{"formula": "ScHfTe4", "sg": "No. 10", "case": "substitutional Ti impurity at the Hf site (TiHf), on 1 of 4 sublattice sites", "xc": "r²SCAN+D3(BJ)", "density of electronic states g(E) within roughly 0.4 eV on either side of the Fermi level [states/eV per atom]": 0.364}
{"formula": "CaMg3Al8", "sg": "No. 156", "case": "substitutional Ge impurity at the Al site (GeAl) (site 4 of 4), on 1 of 24 sublattice sites", "xc": "BEEF-vdW", "density of electronic states g(E) within roughly 0.4 eV on either side of the Fermi level [states/eV per atom]": 0.427}
{"formula": "WMnFe4", "sg": "No. 216", "case": "neutral Fe vacancy defect (VFe), periodic cell with 24 atoms", "xc": "r2SCAN", "density of electronic states g(E) within roughly 0.4 eV on either side of the Fermi level [states/eV per atom]": 0.604, "spin polarization ratio near the Fermi energy [%]": -15.54, "M_tot per cell [Bohr magnetons]": 46.22, "largest single-site spin moment (m_max) [Bohr magnetons]": 3.550}
{"formula": "ScZr5N6", "sg": "No. 12", "case": "substitutional C impurity at the N site (CN) (site 1 of 2), on 1 of 18 sublattice sites", "xc": "HSE06", "density of electronic states g(E) within roughly 0.4 eV on either side of the Fermi level [states/eV per atom]": 0.242}
{"formula": "A15 Ti3Ir", "sg": "Pm-3n", "case": "Al substituting for Ti, 1 in 24", "xc": "LDA", "density of electronic states g(E) within roughly 0.4 eV on either side of the Fermi level [states/eV per atom]": 1.300}
{"formula": "Y2NiAl4Si2", "sg": "I4/mmm", "case": "neutral Ni-on-Si antisite, 36-atom cell", "xc": "r2SCAN", "density of electronic states g(E) within roughly 0.4 eV on either side of the Fermi level [states/eV per atom]": 0.327}
{"formula": "Ba3ScFe2O9", "sg": "No. 164", "case": "neutral Sc on the Ba site (ScBa) (site 2 of 2), periodic cell with 30 atoms", "xc": "OFR2", "density of electronic states g(E) within roughly 0.4 eV on either side of the Fermi level [states/eV per atom]": 0.190, "spin polarization ratio near the Fermi energy [%]": -3.96, "M_tot per cell [Bohr magnetons]": 14.98, "largest single-site spin moment (m_max) [Bohr magnetons]": 3.789}
{"formula": "Y5AuSe4", "sg": "No. 87", "case": "substitutional Zr impurity at the Y site (ZrY) (next to 2 Au and 4 Se), on 1 of 20 sublattice sites", "xc": "vdW-DF2", "density of electronic states g(E) within roughly 0.4 eV on either side of the Fermi level [states/eV per atom]": 0.518}
{"formula": "ZrV6Sn4", "sg": "No. 12", "case": "neutral interstitial N (N_i), periodic cell with 33 atoms", "xc": "SCAN+rVV10", "density of electronic states g(E) within roughly 0.4 eV on either side of the Fermi level [states/eV per atom]": 0.609}
{"formula": "Fe17NiGa6", "sg": "C2", "xc": "PBEsol", "density of electronic states g(E) within roughly 0.4 eV on either side of the Fermi level [states/eV per atom]": 0.805, "spin polarization ratio near the Fermi energy [%]": -12.82, "largest single-site spin moment (m_max) [Bohr magnetons]": 2.267}
{"formula": "RuRhTe4", "sg": "No. 14", "case": "neutral Rh on the Ru site (RhRu), periodic cell with 24 atoms", "xc": "r2SCAN", "density of electronic states g(E) within roughly 0.4 eV on either side of the Fermi level [states/eV per atom]": 0.552}
{"formula": "θ-Al2Cu", "sg": "No. 140", "case": "substitutional Sb impurity at the Al site (SbAl), 6.25% Sb substitution", "xc": "r2SCAN", "density of electronic states g(E) within roughly 0.4 eV on either side of the Fermi level [states/eV per atom]": 0.286}
{"formula": "Mg14NbCu", "sg": "No. 187", "case": "neutral Mg vacancy defect (VMg) (next to 10 Mg and 2 Nb), periodic cell with 48 atoms", "xc": "rev-vdW-DF2", "density of electronic states g(E) within roughly 0.4 eV on either side of the Fermi level [states/eV per atom]": 0.443}
{"formula": "AgPSe", "sg": "No. 62", "xc": "r²SCAN+SOC", "density of electronic states g(E) within roughly 0.4 eV on either side of the Fermi level [states/eV per atom]": 0.120}
{"formula": "Ba3AlSn2O9", "sg": "P-3m1", "xc": "MGGAC", "density of electronic states g(E) within roughly 0.4 eV on either side of the Fermi level [states/eV per atom]": 0.570}
{"formula": "Sr2Pt3Sn", "sg": "No. 166", "xc": "LDA", "density of electronic states g(E) within roughly 0.4 eV on either side of the Fermi level [states/eV per atom]": 0.454}
{"formula": "La2Ag4ZnGa3", "sg": "No. 115", "case": "neutral La vacancy defect (VLa), periodic cell with 30 atoms", "xc": "PBEsol", "density of electronic states g(E) within roughly 0.4 eV on either side of the Fermi level [states/eV per atom]": 0.608}
{"formula": "Nb2AlC MAX phase", "sg": "P63/mmc", "case": "Be substituting for Al, 1 in 8", "xc": "r2SCAN", "density of electronic states g(E) within roughly 0.4 eV on either side of the Fermi level [states/eV per atom]": 0.346}
{"formula": "Rh3Ga5", "sg": "No. 2", "case": "substitutional Cd impurity at the Ga site (CdGa) (site 3 of 5), on 1 of 20 sublattice sites", "xc": "HSE06", "density of electronic states g(E) within roughly 0.4 eV on either side of the Fermi level [states/eV per atom]": 0.173}
{"formula": "Pd7GaAs2Te2", "sg": "No. 139", "case": "substitutional Se impurity at the Te site (SeTe), on 1 of 4 sublattice sites", "xc": "r²SCAN-L", "density of electronic states g(E) within roughly 0.4 eV on either side of the Fermi level [states/eV per atom]": 0.358}
{"formula": "Fe6SiSnGe", "sg": "No. 174", "xc": "SCAN", "density of electronic states g(E) within roughly 0.4 eV on either side of the Fermi level [states/eV per atom]": 0.497, "spin polarization ratio near the Fermi energy [%]": -58.71, "largest single-site spin moment (m_max) [Bohr magnetons]": 2.529, "mixing energy relative to Fe6SiGe2 and Fe6SiSn2 in the P-62m structure [meV atom⁻¹]": 6.313}
{"formula": "CaRhFeP2", "sg": "No. 22", "xc": "r2SCAN", "density of electronic states g(E) within roughly 0.4 eV on either side of the Fermi level [states/eV per atom]": 0.442}
{"formula": "HfTi3CrC5", "sg": "R3m", "case": "neutral Hf vacancy, 40-atom cell", "xc": "rev-vdW-DF2", "remark": "doubtful: the cells may be in different spin or electronic states, so their differences needn't come from the stated change", "density of electronic states g(E) within roughly 0.4 eV on either side of the Fermi level [states/eV per atom]": 0.418, "spin polarization ratio near the Fermi energy [%]": 21.16, "M_tot per cell [Bohr magnetons]": 3.998, "largest single-site spin moment (m_max) [Bohr magnetons]": 1.189}
{"formula": "Ti3FeAl3Si2", "sg": "No. 157", "case": "neutral Fe on the Ti site (FeTi), periodic cell with 27 atoms", "xc": "r2SCAN", "remark": "doubtful: the cells may be in different spin or electronic states, so their differences needn't come from the stated change", "density of electronic states g(E) within roughly 0.4 eV on either side of the Fermi level [states/eV per atom]": 0.572}